Within LDA on rescaled PBEsol geometries, the open step along [11-2] on the Ti-ended (111) surface of cubic titanium mononitride [Fm-3m] ((153) vicinal, unreconstructed one-layer step, 4.5 Å wide terraces, next-to-lowest PBEsol energy edge termination at midpoint chemical potentials, least-coordinated Ti having 2 neighbours, no excess of either element) (remark: the same calculation in r2SCAN+rVV10 missed its lab check; the unreconstructed terrace may be unstable against steps) is found to have a step formation energy per period of 731 meV and a step formation energy per length of 142.7 meV/Å.

The step along [010] on the (100) surface of cubic molybdenum [Im-3m] (non-reconstructed (701) vicinal slab, 1 ML step height, 10.9 Å terrace width) was studied in r2SCAN+rVV10 on rescaled PBEsol geometries (remark: this method missed its lab check; not converged with the slab's thickness or the k-mesh), where its step formation energy per period equals 16 meV.

Within RPBE on rescaled PBEsol geometries, the step along [010] on the (100) surface of cubic cobalt metal [Fm-3m] (non-reconstructed (301) vicinal slab, 1 ML step height, 5.2 Å terrace width) (remark: the same calculation in r2SCAN+rVV10 missed its lab check) is found to have a step formation energy per period of 355 meV and a step formation energy per length of 99.8 meV/Å.

Within RPBE on rescaled PBEsol geometries, the step along [1-10] on the (110) surface of cubic copper [Fm-3m] (non-reconstructed (9 9 -1) vicinal slab, 1 ML step height, 16.1 Å terrace width) (remark: the same calculation in r2SCAN+rVV10 missed its lab check; not converged with the slab's thickness or the k-mesh) is found to have a step formation energy per period of -5 meV and a step formation energy per length of -2.0 meV/Å.